Simulation summary

Within DFT-PBEsol, PtCu3 (Pm-3m) (+2% biaxial strain in the (110) plane, other dimensions held) (remark: doubtful) is found to have a Fermi-surface average of v_F of 5.032 10⁵ m/s.
rhombohedral GePb3Se4 (R-3m) was studied in optB88-vdW (remark: doubtful: it includes the strain energy of another functional's geometry), where its formation energy per atom equals -0.55 eV per atom.